DFT results

Formula  Case  Functional  Remark  Specific resistance added to the clean boundary's [fΩ m²]  Specific resistance [fΩ m²]  Mean electron reflection probability [%]  Landauer conductance per area [×10¹⁵ S/m²]
Ag-doped Σ17(530)[001] symmetric tilt grain boundary in bcc Mo  taking the place of molybdenum atoms, 1.15 solute atoms per square nanometre  LAK + Landauer transport  the same calculation in r2SCAN missed its lab check on pure metals' clean boundaries; may not be converged  -0.025  0.911  51.3  0.5628